formula; system; theory; remark; ΔH_f (q = +1) [eV]; ΔH_f (q = 0) [eV]
nitrogen vacancy near the interface of silicon (001) with Si₂N₂O; 1.4 Å into the amorphous Si₂N₂O from interface 1, site bonded to 3 Si, E_F at the VBM of Si, vs. N₂ molecules; DFT-r2SCAN; "one site in one model; not checked against measurements"; 2.22; 3.57